Simulation summary

Ga₄Rh₅Mn (P4/mmm, No. 123) / r²SCAN with spin–orbit coupling / manganese orbital moment m_orb for S ∥ c: 0.018 μB / orbital moment of Mn for a-axis magnetisation: 0.018 μB
CuSe₂/Ge (111) Schottky junction / r2SCAN meta-GGA / interface energy: 0.01 J/m²
In₂Sr (P6₃/mmc, No. 194) / HSE06 with spin–orbit coupling / Seebeck coefficient S (undoped, DOS scattering, 600 K): 1 μV/K / Seebeck coefficient S (undoped, DOS scattering, 900 K): 2 μV/K
AlRuFeCr (Imm2, No. 44) / r²SCAN with spin–orbit coupling / magnetic anisotropy energy density: 0.52 MJ/m³ / magnetic anisotropy energy (MAE): 0.084 meV per magnetic atom